## amorphous HfO2 surface with OH at an areal density of 6.7 nm⁻², surface O atom (bonded to H and 3 Hf; 2.5 Å below the adsorbate-free surface's top heavy atom) beside reacted HCOOH (split into CHO2 (on Hf) and H (on O)), at a coverage of 0.84/nm²
HSE06 ΔSCF on r²SCAN+rVV10 geometries results
remark: its lab check passed, but had no case like this; one small patch, and a learned potential made the glass; other products may be lower
O 1s core-level binding energy (CLBE, from the surface's pre-adsorption vacuum level, aligned to one measured peak): 536.79 eV
oxygen 1s core-electron binding energy shift (ΔCEBE) from the same level in the substrate: 2.44 eV

## α-cristobalite SiO2(101) with 4.9 single silanols per nm², surface O atom (bonded to H and Si, and to Hf of the adsorbate; donating an H bond to O; level with the adsorbate-free surface's top heavy atom) beside the adsorbed product of the step Ge-O-H* + HfCl4 → Ge-O-HfCl3* + HCl (earlier: GeCl4 binds at O-H and loses Cl as HCl, then H2O replaces the grafted group's Cl with OH, releasing HCl (three times)), coverage 0.61 per nm²
PBEsol ΔSCF on r²SCAN+rVV10 geometries results
remark: its lab check passed, but had no case like this; the product may have lower forms
O 1s core-level binding energy (CLBE, from the surface's pre-adsorption vacuum level, aligned to one measured peak): 539.42 eV
oxygen 1s core-electron binding energy shift (ΔCEBE) from the same level in the substrate: 1.48 eV

## clean (0001)-oriented α-Al2O3 surface, O atom (bonded to H and C; donating an H bond to O) of intact adsorbed CF3COOH, at a coverage of 0.73/nm²
PBEsol ΔSCF on r²SCAN+rVV10 geometries results
remark: its lab check passed, but had no case like this; at best metastable, as a reacted form is lower; a bond of the surface opens
O 1s core-level binding energy (CLBE, from the surface's pre-adsorption vacuum level, aligned to one measured peak): 537.34 eV
oxygen 1s core-electron binding energy shift (ΔCEBE) from the same level in the substrate: 1.87 eV